Calculated properties

interstitial H in amorphous In-Si oxide (In:Si = 5:1), 155-atom sample no. 5 by DD-PBE0 (remark: a learned potential made the glass; not checked against measurements) → thermodynamic transition level (+1/-1) below E_C (most favorable site per charge state, only hydride configurations at q = -1) -0.81 eV, +1/-1 transition level depth below the conduction band edge, from the global-minimum site of each charge state -0.18 eV
O-site N dopant in amorphous InGaZnO (In/Ga/Zn = 1/1/4), at an O site originally bonded to Ga at 1.83 Å, Zn at 1.98 Å, In at 2.05 Å by r²SCAN (remark: a learned potential made the glass; not checked against measurements, and a related check on crystals missed; a single hole may be bound too weakly; one site in one model; includes a lasting rearrangement of the glass) → E_CBM - E(1+/0) 0.10 eV, E(1+/0) - E_VBM 1.04 eV
H_i in a-In-Al-O (In:Al = 2:1), mean over sites by r²SCAN (remark: a learned potential made the glass; not checked against measurements; the RPA puts such levels lower in energy; some of its traps are shallow in r2SCAN, and may ionise in a larger cell) → E_CBM - E(1+/1-) -0.69 eV, energy of the conduction band minimum relative to the (+1/-1) transition level, after any downhill hop at each charge -0.68 eV
ferroelectric lithium metatantalate in R3c, Mg substituting for Li by HSE06 (remark: a less sure level; may be too deep; the host's gap is unsure; this method missed its lab check) → E_CBM - E(1+/0) 0.18 eV
O_i in a-InGaZnO4, at a site where it rests at charge 0 as a peroxide ion, with O bonded to Ga at 1.87 Å, Zn at 2.24 Å, and O bonded to Zn at 2.02 Å, Zn at 2.17 Å, In at 2.31 Å by DD-PBE0 (remark: a learned potential made the glass; not checked against measurements, and a related check on crystals missed; one site in one model; includes a lasting rearrangement of the glass) → E_CBM - E(0/2-) 1.41 eV, E(0/2-) - E_VBM 2.19 eV
F on O's site in amorphous In-Ga oxide (In:Ga = 1:5), mean over sites by HSE06 (remark: a learned potential made the glass; not checked against measurements; some of its traps are shallow in r2SCAN, and may ionise in a larger cell) → E_CBM - E(1+/1-) -0.44 eV
3R-MoS2 in R3m, Cu on Mo's site by DD-RSH-CAM (remark: less sure for a partly filled d or f shell; this method missed its lab check) → E_CBM - E(1-/2-) 0.49 eV
tungstenite (tungsten(IV) sulfide) in P63/mmc, Pd substituting for W by HSE06 (remark: less sure for a partly filled d or f shell; a charge may not be stable) → E_CBM - E(1-/2-) 0.18 eV
H interstitial in 3:1:2 (In:Hf:Zn) amorphous In-Hf-Zn oxide, mean over samples by DD-PBE0 (remark: a learned potential made the glass; not checked against measurements; some of its traps are shallow in r2SCAN, and may ionise in a larger cell) → +1/-1 transition level depth below the conduction band edge, from the global-minimum site of each charge state 0.01 eV
F_O in amorphous Ga-Zn oxide (Ga:Zn = 5:1), mean over sites by HISS (remark: a learned potential made the glass; not checked against measurements) → E_CBM - E(1+/1-) 0.26 eV
one H sitting in an O vacancy of amorphous Ga-Sn oxide having Ga:Sn = 1:1, mean over sites by HSE06 (relaxed in HSE06) (remark: a learned potential made the glass; not checked against measurements; the RPA puts such levels lower in energy; some of its traps are shallow in r2SCAN, and may ionise in a larger cell; at some sites another trap is over 1 eV lower) → E_CBM - E(1+/1-) -0.47 eV, energy of the conduction band minimum relative to the (+1/-1) transition level, after any downhill hop at each charge -0.66 eV
O-site F dopant in amorphous InGaZnO (In/Ga/Zn = 1/4/1), at an O site originally bonded to Ga at 1.81 Å, Ga at 1.93 Å, Ga at 1.94 Å by DD-PBE0 (remark: a learned potential made the glass; not checked against measurements; one site in one model; one of its charges may have a lower form; the ion has left its site, so it's more like an interstitial near a neutral vacancy) → E_CBM - E(1+/1-) -0.05 eV
interstitial O in amorphous Ga-Zn oxide (Ga:Zn = 1:2), at a site where it rests at charge 0 as a peroxide ion, with O bonded to Ga at 1.97 Å, Zn at 2.29 Å, and O bonded to Zn at 2.05 Å, Ga at 2.11 Å, Zn at 2.21 Å by r²SCAN (remark: a learned potential made the glass; not checked against measurements, and a related check on crystals missed; a single hole may be bound too weakly; one site in one model) → E_CBM - E(0/1-) 0.73 eV, E_CBM - E(1-/2-) 1.00 eV, E(0/1-) - E_VBM 0.85 eV, E(1-/2-) - E_VBM 0.58 eV
interstitial H in amorphous Sn-Zn oxide (Sn:Zn = 1:1), 155-atom sample no. 2 by HSE06 (relaxed in HSE06) (remark: a learned potential made the glass; not checked against measurements; the RPA puts such levels lower in energy) → +1/-1 transition level depth below the conduction band edge, from the global-minimum site of each charge state -0.50 eV